First-principles data

[GGA-PBEsol] MnCo4Ni4, (100) slab, ≈11-Å-thick layer with the outermost Ni substituted by Pd, indices in the ordered crystal's lattice basis: vacuum work function = 4.66 eV
[HSE] ordered Sr0.375Ca0.625(11-20) surface [#166], 4.0 Å thick film: vacuum work function = 2.66 eV
[r²SCAN] layered perovskite Sr2RuO4 [I4/mmm], (001) surface, 6.3 Å film: vacuum work function = 2.56 eV
[BEEF-vdW] Mg6Si2N(111) surface [#225], 19.5 Å thick film: vacuum work function = 4.07 eV
[GGA-PBEsol] TiVZn4(110) surface [#123], 9.6 Å thick film (remark: doubtful): vacuum work function = 4.20 eV
[HSE] Nb5Mo4Cu(110) surface [#123], 9.1 Å thick film: vacuum work function = 4.55 eV
[HSE06+D3(BJ)] TaMoS4 [Pc], sheet, 2 layers: vacuum work function = 6.26 eV
[GGA-PBEsol] CoSb2O3Br2, substitutional lead on the antimony site in a sheet, Pb doping level: 25% (remark: not the ground state; doubtful): vacuum work function = 5.34 eV
[r²SCAN] LaCo2Ga5 [Immm], (100) surface, 4.0 Å film: vacuum work function = 3.87 eV
[HSEsol+SOC] Sc3Sb2S(10-10) surface [#164], 13.6 Å thick film: vacuum work function = 3.54 eV
[MS-PBEl] RuPt(11-20) surface [#166], 6.8 Å thick film: vacuum work function = 4.82 eV
[HSE] Ta2W(10-11) surface [#164], 9.2 Å thick film: vacuum work function = 3.34 eV
[GGA-PBEsol] MnPd10(001) surface [#12], 5.9 Å thick film: vacuum work function = 4.96 eV
[r²SCAN] Mg2Sn5(100) surface [#127], 10.4 Å thick film: vacuum work function = 4.07 eV
[r2SCAN+SOC] ZrAgAl(100) surface [#63], 9.3 Å thick film: vacuum work function = 3.59 eV
[HSE] Co2Se3, (0001) slab, approx. thickness 10 Å, Fe instead of the outermost Co (remark: doubtful: the cells may differ in a second way, such as a distortion that only some of them made, so their differences needn't come from the stated change): vacuum work function = 5.85 eV
[r2SCAN+SOC] CsCl-type ThSb(110) surface, 8.1 Å thick film: vacuum work function = 3.53 eV
[r2SCAN+D3(BJ)-ATM] Ca6Sn2O(0001) surface [#164], 11.3 Å thick film: vacuum work function = 3.24 eV
[r²SCAN] CsK2Au2(100) surface [#36], 7.7 Å thick film: vacuum work function = 1.92 eV
[HSE] SrPtAl2Si [I4mm], (100) surface, 12.6 Å film: vacuum work function = 3.89 eV
[GGA-PBEsol] MnRhTe [F-43m], (110) surface, 4.3 Å film: vacuum work function = 4.36 eV
[HSE] Ru2CoNi2Al3(11-20) surface [#160], 8.2 Å thick film: vacuum work function = 4.73 eV
[GAM] H2V2O5(100) surface [#12], 6.0 Å thick film: vacuum work function = 5.08 eV
[HSE] B19 MoRh(100) surface, 6.6 Å thick film: vacuum work function = 4.84 eV
[HSE] CaZnSn(110) surface [#216], 4.7 Å thick film: vacuum work function = 2.85 eV
[GGA-PBEsol] Au3Ag4(100) surface [#12], 12.3 Å thick film: vacuum work function = 4.90 eV
[SG4] YRe4Si2 [P42/mnm], (001) surface, 6.2 Å film: vacuum work function = 4.59 eV
[r2SCAN+SOC] Ba3Pd7In2(100) surface [#12], 14.0 Å thick film: vacuum work function = 3.25 eV
[r2SCAN+rVV10] MnAl5(10-10) surface [#189], 8.1 Å thick film: vacuum work function = 3.78 eV
[HSE] Y5PtTe4(110) surface [#139], 6.0 Å thick film: vacuum work function = 3.27 eV
[GGA-PBEsol] TiIrZn2(010) surface [#11], 8.5 Å thick film: vacuum work function = 4.62 eV
[HSE] WPd3, (100) slab, film thickness ca. 9 Å, {0001} surface in the underlying hexagonal setting, Pt substitution at the outermost Pd positions: vacuum work function = 5.38 eV